{"compound": "lithium silver fluoride Li2AgF3", "space_group": "P-3m1", "system": "under an applied pressure of 1.5 GPa", "method": "EV93", "calculated band gap [eV]": 2.52}
{"compound": "B2ClBr5", "space_group": "Pm", "system": "at 4 GPa", "method": "HSE06+D3", "calculated band gap [eV]": 4.47}
{"compound": "Zn-Ir-Al compound Zn5Ir6Al", "space_group": "Immm", "system": "-1% strain applied along the [100] axis", "method": "vdW-DF", "calculated band gap [eV]": 0.00}
{"compound": "copper nickel oxide CuNiO2", "space_group": "I4122", "system": "under biaxial strain of +2% in the (100) plane", "method": "MS-B86bl", "calculated band gap [eV]": 0.00, "expt.": "CuNiO2 (phase not stated): band gap = 2.4 eV (sol-gel film on p-Si)"}
{"compound": "strontium magnesium titanium oxide SrMg2Ti2O7", "space_group": "Cm", "method": "TASK", "calculated band gap [eV]": 3.10}
{"compound": "corundum-type Ta2Mg4O9", "space_group": "P-3c1", "system": "P-3c1 configuration, 67% heteroatomic pairs", "method": "DFT-PBEsol", "calculated band gap [eV]": 3.92}
{"compound": "Al2B4NAs5", "space_group": "Cm", "method": "r2SCAN0", "calculated band gap [eV]": 1.47}
{"compound": "NaCl-type HgSe", "method": "HSE12s", "calculated band gap [eV]": 0.00, "expt.": "HgSe (F-43m): band gap = 0.0 eV (zero-gap material)"}
{"compound": "NbSI2", "space_group": "C2", "system": "at the lattice parameters of NbSBr2", "method": "HSE06+D3", "calculated band gap [eV]": 1.42}
{"compound": "AlGaMgSe2STe", "space_group": "P1", "method": "hybrid DFT (HSE06)", "calculated band gap [eV]": 2.89}
{"compound": "scandium tantalum oxide ScTaO4", "space_group": "Pnc2", "method": "hybrid DFT (HSE06)", "calculated band gap [eV]": 5.22}
{"compound": "C14H24Ge2", "space_group": "C2/m", "system": "at 1 GPa", "method": "sX-LDA", "calculated band gap [eV]": 5.06}
{"compound": "Y8C2BiPb3", "space_group": "Amm2", "system": "+1.6% biaxial strain in the (001) plane", "method": "hybrid DFT (HSE06)", "calculated band gap [eV]": 0.00}
{"compound": "α-GeSe", "space_group": "Pnma", "system": "under an applied pressure of 2 GPa", "method": "r2SCAN+rVV10", "calculated band gap [eV]": 0.83, "expt.": "GeSe (orthorhombic, Pnma) at ambient pressure: band gap = 1.16 eV"}
{"compound": "SnZn2SiO6", "space_group": "R3", "system": "at the lattice parameters of Zn2SnGeO6", "method": "DFT (r2SCAN)", "calculated band gap [eV]": 2.26}
{"compound": "InHgAsS", "space_group": "R3m", "method": "hybrid DFT (HSE06)", "calculated band gap [eV]": 0.35}
{"compound": "GeBi2S2Te2", "space_group": "Imm2", "system": "under an applied pressure of 2 GPa", "method": "DFT-PBEsol", "calculated band gap [eV]": 0.00}
{"compound": "C14H16N2Se6", "space_group": "P-1", "system": "under an applied pressure of 4 GPa", "method": "DD-r2SCANH", "calculated band gap [eV]": 1.52}
{"compound": "rubidium silver carbide RbAgC2", "space_group": "P42/mmc", "method": "DD-RSH-CAM", "calculated band gap [eV]": 5.23}
{"compound": "Rh-Co-Cu-Al compound RhCo2Cu2Al5", "space_group": "C2/m", "method": "DFT-PBEsol", "calculated band gap [eV]": 0.00}
{"compound": "AgTeS2", "space_group": "Pmn21", "method": "HISS+SOC", "calculated band gap [eV]": 0.00}
{"compound": "C2Cl3N", "space_group": "P21/c", "system": "under an applied pressure of 1.5 GPa", "method": "evGW0@PBEsol", "calculated band gap [eV]": 7.60}
{"compound": "AuZnI3", "space_group": "C2/m", "method": "hybrid DFT (HSE06)", "remark": "doubtful: the cell's symmetry or starting geometry may have kept it from a lower structure", "calculated band gap [eV]": 1.85}
{"compound": "Ag-Cu-Pd-Sn compound AgCuPdSn", "space_group": "Pmmm", "method": "vdW-DF2", "calculated band gap [eV]": 0.00}
{"compound": "Pt4GeS5", "space_group": "R-3m", "method": "hybrid DFT (HSE06)", "calculated band gap [eV]": 0.00}
{"compound": "PS2", "space_group": "P-3m1", "system": "at the lattice parameters of AsS2", "method": "LDA (VWN)", "calculated band gap [eV]": 0.00}
{"compound": "Cu-Li-Al compound Cu4LiAl", "space_group": "C2/m", "system": "-1% strain applied along the [001] axis", "method": "vdW-DF2", "calculated band gap [eV]": 0.00}
{"compound": "Ta-Rh compound Ta7Rh6", "space_group": "R-3m", "method": "vdW-DF", "calculated band gap [eV]": 0.00}
{"compound": "GaAlNa2SSe3", "space_group": "P1", "system": "at the lattice parameters of Cu2AlGaSSe3", "method": "TM", "calculated band gap [eV]": 2.66}
{"compound": "scandium gallium aluminum nitride ScGaAl2N4", "space_group": "Cm", "method": "evGW0@r2SCAN", "calculated band gap [eV]": 4.73}
{"compound": "Ba3As2P", "space_group": "P-62m", "method": "PBEsol+D3", "calculated band gap [eV]": 0.21}
{"compound": "HgWO4", "space_group": "Cmcm", "method": "mBJ", "calculated band gap [eV]": 2.24}